Computed values

Within harmonic transition-state theory on r2SCAN+rVV10//rev-vdW-DF2, Si₂H₆(ads) → SiH₃SiH₂(ads) + H(ads) on Mo(321) at a Si precoverage of 5.4 nm⁻² (cell cross-section 1.11 nm^2) (remark: the same calculation in rev-vdW-DF2 missed its lab check on clean surfaces' barriers; an adsorbate has partly split; it may split as it lands) is found to have a lg(k_fwd/s⁻¹) at 200 °C of 11.6, a lg(k_fwd/s⁻¹) at 300 °C of 11.9 and a lg(k_fwd/s⁻¹) at 400 °C of 12.1.
Within harmonic transition-state theory on optB88-vdW//rev-vdW-DF2, Al–acac cleavage in Al(CH₃CH(CH₂)CH₃)2(acac)* yielding Al(CH₃CH(CH₂)CH₃)2* + acac* on the Al/Ru-terminated RuAl(110) slab (acac: acetylacetonate) (remark: the same calculation in rev-vdW-DF2 missed its lab check on barriers; the barrier may be too low, as DFT didn't follow the whole path; DFT didn't follow the whole path) is found to have a lg(k_fwd/s⁻¹) at 200 °C of 3.3, a lg(k_fwd/s⁻¹) at 300 °C of 5.2, a lg(k_fwd/s⁻¹) at 400 °C of 6.6, a log10 of the reverse rate constant in s⁻¹ at 300 °C, per site at unit coverages of 7.6 and a log10 of the reactive sticking coefficient at 300 °C of 0.0.
the reaction Ir(CH2CHCHCH2)(Cp)* → Ir(CH2CHCHCH2)* + (Cp)* on Ir(211) was studied in harmonic transition-state theory on optB88-vdW//rev-vdW-DF2 (remark: the same calculation in rev-vdW-DF2 missed its lab check on barriers; DFT didn't follow the whole path), where its lg(k_fwd/s⁻¹) at 200 °C equals 12.6, its lg(k_fwd/s⁻¹) at 300 °C equals 12.6, its lg(k_fwd/s⁻¹) at 400 °C equals 12.6 and its log10 of the reverse rate constant in s⁻¹ at 300 °C, per site at unit coverages equals -3.7.
Within harmonic transition-state theory on r2SCAN+rVV10//rev-vdW-DF2, the reaction Al(hfac)I2* → Al(hfac)I* + I* on Al/Cu-terminated θ-CuAl2(101) (hfac: hexafluoroacetylacetonate) (remark: the same calculation in rev-vdW-DF2 missed its lab check on barriers) is found to have a lg(k_fwd/s⁻¹) at 200 °C of 11.1, a lg(k_fwd/s⁻¹) at 300 °C of 11.3, a lg(k_fwd/s⁻¹) at 400 °C of 11.5, a log10 of the reverse rate constant in s⁻¹ at 300 °C, per site at unit coverages of 4.2 and a log10 of the reactive sticking coefficient at 300 °C of 0.0.
*CH₃CHCHC → *CH₂CHCHC + *H over Rh(100) was studied in harmonic transition-state theory on RPBE//rev-vdW-DF2, where its lg(k_fwd/s⁻¹) at 200 °C equals 5.0, its lg(k_fwd/s⁻¹) at 300 °C equals 6.3, its lg(k_fwd/s⁻¹) at 400 °C equals 7.2 and its log10 of the reverse rate constant in s⁻¹ at 300 °C, per site at unit coverages equals 7.1.
Within harmonic transition-state theory on rev-vdW-DF2, the reaction Ta(HN(CH3)2)(N(CH3)2)4(NH2)* → Ta(N(CH3)2)4(NH2)* + HN(CH3)2* on N-terminated ε-TaN(10-11) (remark: this method missed its lab check on barriers) is found to have a lg(k_fwd/s⁻¹) at 200 °C of 10.4, a lg(k_fwd/s⁻¹) at 300 °C of 11.0, a lg(k_fwd/s⁻¹) at 400 °C of 11.4 and a log10 of the reverse rate constant in s⁻¹ at 300 °C, per site at unit coverages of -12.5.
the surface step CH₂* → CH* + H* on the Si-terminated (011) facet of MnP-structured RhSi (axis convention b < a < c) at 12.6 Si/nm² precoverage (cell cross-section 1.58 nm^2) was studied in harmonic transition-state theory on optB88-vdW//rev-vdW-DF2 (remark: the same calculation in rev-vdW-DF2 missed its lab check on clean surfaces' barriers; the search may have missed a lower arrangement of the layer), where its lg(k_fwd/s⁻¹) at 200 °C equals -0.4, its lg(k_fwd/s⁻¹) at 300 °C equals 2.0, its lg(k_fwd/s⁻¹) at 400 °C equals 3.7 and its log10 of the reverse rate constant in s⁻¹ at 300 °C, per site at unit coverages equals -2.2.
dissociation of adsorbed SiH₃N(CH₃)₂ into adsorbed SiH₂N(CH₃)₂ and adsorbed H on Ni-terminated δ-Ni₂Si(100), axes ordered b < a < c, at a PF₃ precoverage of 2.9 nm⁻² (cell cross-section 1.05 nm^2) was studied in harmonic transition-state theory on optB88-vdW//rev-vdW-DF2 (remark: the same calculation in rev-vdW-DF2 missed its lab check on clean surfaces' barriers; the layer rearranges into a higher form than its reference, and a lower one may exist; an adsorbed state may be short-lived; it may split as it lands; may be too fast, as any rise to the separated fragments isn't counted), where its lg(k_fwd/s⁻¹) at 200 °C equals 12.9, its lg(k_fwd/s⁻¹) at 300 °C equals 13.0 and its lg(k_fwd/s⁻¹) at 400 °C equals 13.1.
Within harmonic transition-state theory on optB88-vdW//rev-vdW-DF2, bond scission in SiBr₃N(CH₃)₂* yielding SiBr₂N(CH₃)₂* + Br* on Si-terminated HfSi(210) (axes chosen so that b < c < a) (remark: the same calculation in rev-vdW-DF2 missed its lab check on barriers; the saddle is mainly another motion than the bond's breaking) is found to have a lg(k_fwd/s⁻¹) at 200 °C of 9.5, a lg(k_fwd/s⁻¹) at 300 °C of 9.8, a lg(k_fwd/s⁻¹) at 400 °C of 10.1 and a log10 of the reactive sticking coefficient at 300 °C of 0.0.
Within harmonic transition-state theory on r2SCAN+rVV10//rev-vdW-DF2, the reaction Ni(tmeda)Cl2* → Ni(tmeda)Cl* + Cl* on Al/Ni-terminated NiAl(110) precovered with 3.0 CH3CH(CH2)CH3 per nm² (1.64 nm² cell, tmeda: tetramethylethylenediamine) (remark: the same calculation in rev-vdW-DF2 missed its lab check on clean surfaces' barriers; the barrier may be far too high, as the path may not begin at the reactant's lowest pose; may be too fast, as any rise to the separated fragments isn't counted; may be bound too weakly, as this method favours another spin) is found to have a lg(k_fwd/s⁻¹) at 200 °C of 11.9, a lg(k_fwd/s⁻¹) at 300 °C of 12.0 and a lg(k_fwd/s⁻¹) at 400 °C of 12.0.
the reaction CH2C(O)CHCHCHC* → CH2C(O)CCHCHC* + H* on Pt(111) was studied in harmonic transition-state theory on r2SCAN+rVV10//rev-vdW-DF2 (remark: the same calculation in rev-vdW-DF2 missed its lab check on barriers), where its lg(k_fwd/s⁻¹) at 200 °C equals 4.6, its lg(k_fwd/s⁻¹) at 300 °C equals 6.3, its lg(k_fwd/s⁻¹) at 400 °C equals 7.5 and its log10 of the reverse rate constant in s⁻¹ at 300 °C, per site at unit coverages equals 5.3.
N₂O* dissociation to N₂* and O* on the PhEt-covered Ru(0001) surface (1.3 PhEt/nm²) (1.59 nm² cell, PhEt: ethylbenzene) was studied in harmonic transition-state theory on r2SCAN+rVV10//rev-vdW-DF2 (remark: the same calculation in rev-vdW-DF2 missed its lab check on clean surfaces' barriers), where its lg(k_fwd/s⁻¹) at 200 °C equals 11.5, its lg(k_fwd/s⁻¹) at 300 °C equals 11.8, its lg(k_fwd/s⁻¹) at 400 °C equals 12.1, its log10 of the reverse rate constant in s⁻¹ at 300 °C, per site at unit coverages equals -13.2 and its log10 γ (reaction probability per gas-phase collision with the surface, no blocking by the layer, 300 °C) equals 0.0.
the reaction TiBr4* → TiBr3* + Br* on Al-terminated γ-TiAl(110) precovered with 8.8 CH3 per nm² (cell cross-section 1.37 nm^2) was studied in harmonic transition-state theory on r2SCAN+rVV10//rev-vdW-DF2 (remark: the same calculation in rev-vdW-DF2 missed its lab check on clean surfaces' barriers; the surface itself rearranges; the energy of spin polarization is rev-vdW-DF2's; the layer rearranges into a lower form than its reference; counts from the reactant's rearranged layer; the top may be too high, as its layer is in a higher form than the reactant's; the search may have missed a lower arrangement of the layer; may include a further rebuilding of the surface; the layer is metastable; only an estimate, as no saddle converged; the slab's lower magnetic state isn't used; may be too fast, as any rise to the separated fragments isn't counted), where its lg(k_fwd/s⁻¹) at 200 °C equals 2.9, its lg(k_fwd/s⁻¹) at 300 °C equals 4.5 and its lg(k_fwd/s⁻¹) at 400 °C equals 5.6.
Within harmonic transition-state theory on rev-vdW-DF2, the reaction Ti(NH3)CpCl* → Ti(HCl)(NH2)(Cp)* on N/Ti-terminated TiN(100) (remark: this method missed its lab check on barriers; the path's real top is probably higher; probably too high; only an estimate, as no saddle converged) is found to have a lg(k_fwd/s⁻¹) at 200 °C of -16.3, a lg(k_fwd/s⁻¹) at 300 °C of -11.3 and a lg(k_fwd/s⁻¹) at 400 °C of -7.7.
the surface step Al(CH₃)₂Cl* → Al(CH₃)Cl* + CH₃* on Al-terminated ZrAl₃(110) with the D0₂₃ structure was studied in harmonic transition-state theory on rev-vdW-DF2 (remark: this method missed its lab check on barriers; no saddle, as the path falls straight to the products), where its lg(k_fwd/s⁻¹) at 200 °C equals 13.0, its lg(k_fwd/s⁻¹) at 300 °C equals 13.1, its lg(k_fwd/s⁻¹) at 400 °C equals 13.1, its log10 of the reverse rate constant in s⁻¹ at 300 °C, per site at unit coverages equals 11.6 and its log10 of the reactive sticking coefficient at 300 °C equals 0.0.
Within harmonic transition-state theory on RPBE//rev-vdW-DF2, the reaction HfCp2(NH)Cl2* → HfCp2(NH)Cl* + Cl* on Hf/N-terminated HfN(100) (remark: the saddle has no imaginary mode on a rigid slab) is found to have a lg(k_fwd/s⁻¹) at 200 °C of 8.9, a lg(k_fwd/s⁻¹) at 300 °C of 9.4, a lg(k_fwd/s⁻¹) at 400 °C of 9.7 and a log10 of the reverse rate constant in s⁻¹ at 300 °C, per site at unit coverages of 4.9.
Within harmonic transition-state theory on RPBE//rev-vdW-DF2, the reaction Ni(EtCp)2* → Ni(EtCp)* + (EtCp)* on Ni/Si-terminated NiSi(111) precovered with 2.6 N(CH3)2 per nm² (cell cross-section 1.54 nm^2) (remark: a lower path may have been missed; only an estimate, as no saddle converged; may be too fast, as any rise to the separated fragments isn't counted; the reactant is unbound in this method, so this means little) is found to have a lg(k_fwd/s⁻¹) at 200 °C of -1.5, a lg(k_fwd/s⁻¹) at 300 °C of 1.0 and a lg(k_fwd/s⁻¹) at 400 °C of 2.8.
Within harmonic transition-state theory on rev-vdW-DF2, the reaction CH3CCH* → CH3CC* + H* on Si/Ti-terminated Ti5Si3(0001) (remark: this method missed its lab check on barriers; the program warned about an electronic state) is found to have a lg(k_fwd/s⁻¹) at 200 °C of 3.0, a lg(k_fwd/s⁻¹) at 300 °C of 4.9, a lg(k_fwd/s⁻¹) at 400 °C of 6.3, a log10 of the reverse rate constant in s⁻¹ at 300 °C, per site at unit coverages of -1.2 and a log10 of the reactive sticking coefficient at 300 °C of 0.0.
Within harmonic transition-state theory on rev-vdW-DF2, the reaction Al(iPr-amd)Cl* → Al(iPr-amd)* + Cl* on Al-terminated Ni2Al3(10-11) (iPr-amd: N,N'-diisopropylacetamidinate) (remark: this method missed its lab check on barriers) is found to have a lg(k_fwd/s⁻¹) at 200 °C of 2.9, a lg(k_fwd/s⁻¹) at 300 °C of 4.9, a lg(k_fwd/s⁻¹) at 400 °C of 6.3 and a log10 of the reverse rate constant in s⁻¹ at 300 °C, per site at unit coverages of 6.3.
Within harmonic transition-state theory on rev-vdW-DF2, dissociation of adsorbed SiF₂CH₃ into SiFCH₃* and F* on Si-terminated Mo₅Si₃(110) (remark: this method missed its lab check on barriers) is found to have a lg(k_fwd/s⁻¹) at 200 °C of 7.7, a lg(k_fwd/s⁻¹) at 300 °C of 8.6, a lg(k_fwd/s⁻¹) at 400 °C of 9.2 and a log10 of the reverse rate constant in s⁻¹ at 300 °C, per site at unit coverages of 9.1.
Within harmonic transition-state theory on rev-vdW-DF2, the reaction Co(tmeda)* → Co(CH3N(CH2)CH2CH2N(CH3)CH3)* + H* on Co/Si-terminated CoSi2(110) (tmeda: tetramethylethylenediamine) (remark: this method missed its lab check on barriers) is found to have a lg(k_fwd/s⁻¹) at 200 °C of 3.4, a lg(k_fwd/s⁻¹) at 300 °C of 5.3, a lg(k_fwd/s⁻¹) at 400 °C of 6.6 and a log10 of the reverse rate constant in s⁻¹ at 300 °C, per site at unit coverages of 4.5.
SiCl₄(ads) → SiCl₃(ads) + Cl(ads) on tetragonal WSi₂(112) (Si termination, Cl precoverage 8.0 nm⁻²) (cell cross-section 1.24 nm^2) was studied in harmonic transition-state theory on optB88-vdW//rev-vdW-DF2 (remark: the same calculation in rev-vdW-DF2 missed its lab check on clean surfaces' barriers; the surface itself rearranges; the layer has a lower arrangement that the search missed; the barrier may be too high, as the path starts above the reactants' lowest state; the layer rearranges into a higher form than its reference, and a lower one may exist; may include a further rebuilding of the surface; may be too fast, as any rise to the separated fragments isn't counted), where its lg(k_fwd/s⁻¹) at 200 °C equals -20.6, its lg(k_fwd/s⁻¹) at 300 °C equals -15.0 and its lg(k_fwd/s⁻¹) at 400 °C equals -11.1.
the reaction AlI* → Al* + I* on Al/Cu-terminated η2-CuAl(001) (axes b < c < a) was studied in harmonic transition-state theory on RPBE//rev-vdW-DF2, where its lg(k_fwd/s⁻¹) at 200 °C equals 10.4, its lg(k_fwd/s⁻¹) at 300 °C equals 10.7, its lg(k_fwd/s⁻¹) at 400 °C equals 11.0, its log10 of the reverse rate constant in s⁻¹ at 300 °C, per site at unit coverages equals 9.6 and its log10 of the reactive sticking coefficient at 300 °C equals 0.0.
Within harmonic transition-state theory on RPBE//rev-vdW-DF2, the reaction TiCpCl3* + Si* → TiCpCl2* + SiCl* on Si-terminated C54-TiSi2(111) precovered with 8.8 Si per nm² (cell cross-section 1.82 nm^2) (remark: the saddle has no imaginary mode on a rigid slab; the surface itself rearranges; the search may have missed a lower arrangement of the layer; may be too fast, as any rise to the separated fragments isn't counted) is found to have a base-10 logarithm of the per-site forward rate constant in s⁻¹ at 200 °C and unit coverages of -9.3, a base-10 logarithm of the per-site forward rate constant in s⁻¹ at 300 °C and unit coverages of -5.7 and a base-10 logarithm of the per-site forward rate constant in s⁻¹ at 400 °C and unit coverages of -3.2.